DFT results

compound; space group; case; method; result
lithium niobium cobalt arsenide (Li2NbCoAs2); P-4m2, No. 115; double counting: fixed, kelvin: 600; PBEsol+DMFT at 600 K with a fixed double counting; magnetic-ion contribution to the states at the poorer edge of the DMFT gap (0 if there is no gap or a wide band sets it) 0.0 %
ScNiAs; P63/mmc; -; r²SCAN; "density ρ 6.25 g/cm3; ΔE vs. competing phases 33 meV/atom; cohesive energy of the solid 4.91 eV/atom; density of states at the Fermi level 0.30 per eV per atom"
barium aluminum uranium oxide (Ba2AlUO6); Fm-3m, No. 225; -; r²SCAN; "largest atomic magnetic moment 0.88 μB; magnetization 0.00 T; ferromagnetic stabilization energy relative to the lowest competing magnetic order 0.0 meV per magnetic atom"
LaMoN2H; P4/mmm, No. 123; -; r²SCAN; formation energy -0.98 eV/atom